r2SCAN meta-GGA gives RbAuH2 in I4/mcm an effective mass of electrons in the (001) plane of 0.61 m_0 and a me*[001] of 0.18 m_0.
r2SCAN+U predicts that RaMn2O4 in P2_1/m, no. 11 has an electron m* (∥ a) of 0.81 m_0.
r2SCAN meta-GGA gives BaSc2(P2O7)2 in P-1 an electron effective mass along the b axis of 5.7 m_0, an electron m* at 7° relative to the c axis of 12 m_0 and an electron effective mass at 2° from the normal to the bc plane of 26 m_0.
r2SCAN+rVV10 predicts that DyI2Cl in C2/m, no. 12 has an effective mass of electrons at an angle of 14° to the crystallographic a axis of 0.96 m_0, an electron effective mass along the b axis of 1.5 m_0 and a conduction-band effective mass at 14° from the normal to the (001) plane of 2.3 m_0.
r2SCAN+rVV10 gives Cs3InO3 in P21/c an electron effective mass along the b axis of 0.38 m_0, a conduction-band effective mass at 6° from the normal to the (001) plane of 0.40 m_0 and an effective mass of electrons at an angle of 6° to the crystallographic a axis of 0.44 m_0.
r2SCAN meta-GGA gives Ga5P3Te2S in Pmm2, no. 25 an electron effective mass along the b axis of 0.16 m_0, a me*[001] of 0.22 m_0 and an electron m* (∥ a) of 0.32 m_0.
r2SCAN meta-GGA gives BaCuSeF in P4/nmm, no. 129 an effective mass of electrons in the (001) plane of 0.32 m_0 and a me*[001] of 1.4 m_0.
r2SCAN+rVV10 predicts that C6H12ClNO2 in P21 has an electron effective mass along the b axis of 5.4 m_0 and an effective mass of electrons at an angle of 5° to the crystallographic a axis of 14 m_0.
r2SCAN meta-GGA gives ZrV2Se4 in Cm, no. 8 an electron effective mass along the b axis of 0.56 m_0, a conduction-band effective mass at 29° from the normal to the (001) plane of 1.3 m_0 and an electron effective mass along an axis tilted 10 degrees from [10−1] of 11 m_0.
r2SCAN+rVV10 predicts that P3N3Cl3F3 in Cmc2_1, no. 36 has an electron m* (∥ a) of 0.90 m_0, an electron effective mass along the b axis of 1.1 m_0 and a me*[001] of 1.1 m_0.
r2SCAN meta-GGA gives beta-OsP4 in P-1 an electron m* at 18° relative to the c axis of 0.49 m_0, an effective mass of electrons at an angle of 18° to the crystallographic a axis of 0.69 m_0 and an electron effective mass m* along a direction tilted 2° from the reciprocal axis b* of 0.79 m_0.
r2SCAN meta-GGA gives La2GeTaN5 in Cmc2_1, no. 36 an electron m* (∥ a) of 0.27 m_0, a me*[001] of 0.68 m_0 and an electron effective mass along the b axis of 0.99 m_0.
r2SCAN+rVV10 predicts that CsGeBr2F in Cm, no. 8 has an electron m* (∥ a) of 0.30 m_0, an electron effective mass along the b axis of 0.33 m_0 and an electron effective mass perpendicular to the ab plane of 6.3 m_0.
r2SCAN+rVV10 gives NH4NO3 in P-421m an effective mass of electrons in the (001) plane of 2.7 m_0 and a me*[001] of 1.9 m_0.
r2SCAN+rVV10 predicts that Na2PaU2Se6 in C2/m, no. 12 has an electron effective mass along the b axis of 0.44 m_0, an electron m* (∥ a) of 0.44 m_0 and an electron effective mass perpendicular to the ab plane of 0.85 m_0.
r2SCAN+rVV10 predicts that CsVOBr4 in C2, no. 5 has a me*[001] of 1.7 m_0 and an electron effective mass along the b axis of 9.8 m_0.
r2SCAN+rVV10 predicts that Cs2CuVS4 in Fddd, no. 70 has an electron m* (∥ a) of 1.8 m_0, a me*[001] of 4.2 m_0 and an electron effective mass along the b axis of 4.9 m_0.
r2SCAN+rVV10 gives CeAgH2Br8 in P-1, no. 2 an electron effective mass along the b axis of 1.0 m_0 and an electron effective mass along an axis tilted 18 degrees from [10−1] of 12 m_0.
r2SCAN+U gives Na3LiCrSbO6 in C2, no. 5 an effective mass of electrons at an angle of 6° to the crystallographic a axis of 0.52 m_0, an electron effective mass along the b axis of 0.53 m_0 and a conduction-band effective mass at 6° from the normal to the (001) plane of 0.62 m_0.
r2SCAN+rVV10 gives ordered NaMg0.5Zn0.5Sb in Ibam, no. 72 an electron m* (∥ a) of 0.26 m_0, a me*[001] of 0.46 m_0 and an electron effective mass along the b axis of 0.66 m_0.
r2SCAN+rVV10 gives K2BaBr6 in P-1, no. 2 an electron effective mass along an axis tilted 18 degrees from [1−10] of 2.8 m_0, an electron effective mass along an axis tilted 13 degrees from [110] of 15 m_0 and a conduction-band effective mass at 6° from the normal to the (001) plane of 47 m_0.
r2SCAN+rVV10 gives CsCeSeS in P-6m2, no. 187 an effective mass of electrons in the (001) plane of 1.5 m_0 and a me*[001] of 1.1 m_0.
r2SCAN meta-GGA predicts that CeCdPa2O8 in I-4m2, no. 119 has an effective mass of electrons in the (001) plane of 18 m_0 and a me*[001] of 24 m_0.
r2SCAN+rVV10 predicts that C7H5Cl3O in P2_1/c, no. 14 has an electron effective mass along the b axis of 4.0 m_0, an effective mass of electrons at an angle of 3° to the crystallographic a axis of 6.4 m_0 and a conduction-band effective mass at 3° from the normal to the (001) plane of 25 m_0.
r2SCAN+rVV10 gives CsAgPdCl6 in P312 an effective mass of electrons in the (001) plane of 5.8 m_0 and a me*[001] of 9.1 m_0.
r2SCAN+rVV10 gives Cs2AgVSe4 in Fddd, no. 70 an electron m* (∥ a) of 2.9 m_0, an electron effective mass along the b axis of 5.7 m_0 and a me*[001] of 6.4 m_0.
r2SCAN+rVV10 gives RbCu2AuS2 in C2/m, no. 12 an effective mass of electrons at an angle of 12° to the crystallographic a axis of 0.33 m_0, an electron effective mass along the b axis of 0.39 m_0 and a conduction-band effective mass at 12° from the normal to the (001) plane of 1.0 m_0.
r2SCAN meta-GGA gives Ca2Rh3O8 in C2/m, no. 12 an electron effective mass along the b axis of 4.0 m_0, an electron m* at 10° relative to the c axis of 6.3 m_0 and an electron effective mass at 10° from the normal to the bc plane of 15 m_0.
r2SCAN+rVV10 gives TlAg2RuCl8 in P2/m, no. 10 an electron effective mass along an axis tilted 11 degrees from [101] of 6.8 m_0 and an electron effective mass along an axis tilted 8 degrees from [10−1] of 27 m_0.
r2SCAN+U gives FrZnNiF6 in Imma, no. 74 a me*[001] of 3.3 m_0 and an electron m* (∥ a) of 8.3 m_0.
r2SCAN meta-GGA predicts that Li6FeN4 in P4_2/nmc, no. 137 has an effective mass of electrons in the (001) plane of 1.1 m_0 and a me*[001] of 4.4 m_0.
r2SCAN meta-GGA gives NaZr2(AsO4)3 in R-3c an effective mass of electrons in the (001) plane of 3.0 m_0 and a me*[001] of 2.1 m_0.